Computed values

GeSi3C6 (Cm, no. 8) by vdW-DF2 => density of states within about 0.4 eV of the Fermi level 0.166 states/eV per atom